Computed values

When the (11$\bar{2}$0) face of ZnPd$_4$Sc$_2$Y (#166) (6.8 Å thick) is calculated with PBEsol, the electron work function is 3.68 eV. We ran AM05 on the (101) face of MoSi2-type PdTi$_2$ (11.8 Å thick) and found that its electron work function is 2.67 eV. We ran PBEsol on a film, in (110) orientation, of AgNbZr$_2$ (thickness of about 7 Å, with substitution of the outermost Ag by Cd) and found that its electron work function is 4.28 eV. When a neutral S-on-Se antisite in a sheet of NbWS3Se (36-atom cell) is calculated with HISS (remark: doubtful), the electron work function is 6.24 eV. We ran r²SCAN on the (10-10) surface of ScIrGa (P-62m) (12.1 Å film) and found that its electron work function is 3.51 eV. We ran TASK on the (11-20) surface of Ti4InC2P (P-6m2) (4.7 Å film) and found that its electron work function is 3.47 eV. We ran EV93 on a two-dimensional crystal of CdTlF$_2$Br (#99) (N = 3 layers) (remark: doubtful) and found that its electron work function is 1.85 eV. We ran SOGGA on the (001) face of In$_6$TiSc$_5$ (#71) (13.3 Å thick) and found that its electron work function is 3.79 eV. When the (100) face of InRh$_3$ (#139) (3.9 Å thick) is calculated with r2SCAN+SOC, the electron work function is 4.68 eV. When a film, in (10$\bar{1}$0) orientation, of Al$_3$RuNb$_2$ (with a thickness of about 13 Å, orientation given in the ordered crystal's own axes) is calculated with HISS+SOC, the electron work function is 4.14 eV. When the (100) surface of AlB2As3 (I-4m2) (5.3 Å film) is calculated with rSCAN, the electron work function is 5.11 eV. We ran HSE06 on a film, in (110) orientation, of AlPd (thickness of about 10 Å, with substitution of the outermost Al by Ga) and found that its electron work function is 4.66 eV. When the (11$\bar{2}$0) face of Al$_5$Co (#164) (8.4 Å thick) is calculated with HISS (remark: doubtful), the electron work function is 3.92 eV. We ran PBEsol on the (110) face of CuFeHf$_2$ (#225) (6.7 Å thick) and found that its electron work function is 4.11 eV. We ran PBEsol on the (100) face of WVAsP (#31) (9.8 Å thick) and found that its electron work function is 4.50 eV. We ran r²SCAN on the (11-20) surface of Au2AgCuIn (R3m) (5.9 Å film) and found that its electron work function is 4.44 eV. We ran HSE06 on the (10$\bar{1}$0) face of Al$_6$RhGe$_2$ (#189) (17.5 Å thick) and found that its electron work function is 3.80 eV. When the (001) face of hafnium dodecaboride (#225) (11.0 Å thick) is calculated with LDA, the electron work function is 5.43 eV. We ran r²SCAN on a film, in (110) orientation, of Pt$_8$V (thickness of about 12 Å, with substitution of the outermost Pt by Ni) (remark: doubtful) and found that its electron work function is 4.51 eV. We ran HSE06 on the (001) face of Sc$_4$O$_5$ (#87) (6.5 Å thick) and found that its electron work function is 1.56 eV. We ran r²SCAN on the (100) surface of ZrTiGeSi3 (C2) (4.3 Å film) and found that its electron work function is 4.01 eV. We ran HISS on the (100) face of Ni$_3$Sr$_2$ (#71) (6.3 Å thick) and found that its electron work function is 2.61 eV. We ran HSE06 on the (10$\bar{1}$0) face of In$_3$PtIr$_2$Mg$_3$ (#189) (19.7 Å thick) and found that its electron work function is 4.10 eV. We ran HSE06 on the (001) face of V$_3$SiC (#62) (16.7 Å thick) and found that its electron work function is 4.23 eV. We ran PBEsol on the (11$\bar{2}$0) face of CoFe$_5$Mn$_2$ (#160) (6.0 Å thick) (remark: doubtful) and found that its electron work function is 4.16 eV. We ran BEEF-vdW on the (11$\bar{2}$0) face of GaZnMn$_4$C$_2$ (#187) (4.3 Å thick) and found that its electron work function is 4.48 eV. We ran MS-B86bl on the (110) face of Zr$_2$HfCN$_2$ (#139) (4.6 Å thick) and found that its electron work function is 2.12 eV. When the (101) face of Nb$_2$TaGe$_2$ (#127) (9.4 Å thick) is calculated with r²SCAN, the electron work function is 3.95 eV. When a film, in (001) orientation, of InBa$_4$O (slab thickness of about 9 Å, indexed in the ordered cell, Ba atoms nearest the surface replaced with Ca) is calculated with r²SCAN, the electron work function is 2.59 eV. When the (11$\bar{2}$0) face of Ni$_3$CoRu$_2$ (#156) (6.5 Å thick) is calculated with PBEsol, the electron work function is 4.59 eV. We ran PBEsol on the (010) surface of NbCo (Pnma) (4.0 Å film) and found that its electron work function is 4.54 eV. When the (11$\bar{2}$0) face of AuLuSi (#187) (4.3 Å thick) is calculated with HSE06, the electron work function is 4.24 eV.